Simulation summary

We ran PET-OMat-S (machine-learned potential) on AuGeP (space group P3m1) and found that its lowest zone-centre optic mode frequency (negative when imaginary) is 110.7 cm^-1. We ran PET-OMat-S (machine-learned potential) on BiCd3I3 (space group Pm) and found that its lowest zone-centre optic mode frequency (negative when imaginary) is 17.18 cm^-1. When Ag2ZnGa2 (space group P-3m1) is calculated with hybrid DFT (HSE06), the lowest zone-centre optic mode frequency (negative when imaginary) is 43.54 cm^-1. We ran DFT-PBEsol on SbB4P3As2 (space group R3m) (at 6 GPa) and found that its lowest zone-centre optic mode frequency (negative when imaginary) is 45.00 cm^-1. When AuHf2B2 (space group Cmmm) is calculated with DFT-PBEsol, the lowest zone-centre optic mode frequency (negative when imaginary) is 90.99 cm^-1. When infinite-layer CuSrO2 (space group P4/mmm) (+1.5% uniaxial strain along [100]) is calculated with HSEsol, the lowest zone-centre optic mode frequency (negative when imaginary) is 156.2 cm^-1. When tetragonal CHN (at 3 GPa) is calculated with HSE06+D3, the lowest zone-centre optic mode frequency (negative when imaginary) is 266.8 cm^-1. When ordered Mg0.25Zn0.75Se0.5Te0.5 (space group P3m1) (-1.2% biaxial strain in the (0001) plane) is calculated with DFT-PBEsol, the lowest zone-centre optic mode frequency (negative when imaginary) is 27.14 cm^-1. We ran PET-OMat-S (machine-learned potential) on Ca3La2 (space group R-3m) (at 8 GPa) and found that its lowest zone-centre optic mode frequency (negative when imaginary) is 32.71 cm^-1. We ran PET-OMat-S (machine-learned potential) on Cu3AsS4 (space group P-43m) (+2% uniaxial strain along [110], other dimensions held) and found that its lowest zone-centre optic mode frequency (negative when imaginary) is 75.26 cm^-1. We ran DFT-PBEsol on HgCs2FBr3 (space group Immm) and found that its lowest zone-centre optic mode frequency (negative when imaginary) is -31.17 cm^-1, its mean high-frequency relative permittivity is 3.682 and its zero-frequency electronic refractive index (directional average) is 1.919. When Cd2BeTe3 (space group P3m1) (+1.2% biaxial strain in the (0001) plane) is calculated with DFT (r2SCAN), the lowest zone-centre optic mode frequency (negative when imaginary) is 21.21 cm^-1, the mean high-frequency relative permittivity is 7.314 and the zero-frequency electronic refractive index (directional average) is 2.704. We ran DFT-PBEsol on Zn3V (space group Fm-3m) and found that its lowest zone-centre optic mode frequency (negative when imaginary) is 160.1 cm^-1. We ran SevenNet-l3i5 (machine-learned potential) on AlCu2Ta (space group P4/mmm) and found that its lowest zone-centre optic mode frequency (negative when imaginary) is 96.34 cm^-1. When C11b AlCr2 (+2% uniaxial strain along [100]) is calculated with DFT (r2SCAN), the lowest zone-centre optic mode frequency (negative when imaginary) is 228.7 cm^-1. We ran PET-MAD-S 1.6+D3(BJ) (machine-learned potential) on FrRbAg2Te2 (space group P-3m1) (at 1.5 GPa) and found that its lowest zone-centre optic mode frequency (negative when imaginary) is 38.28 cm^-1.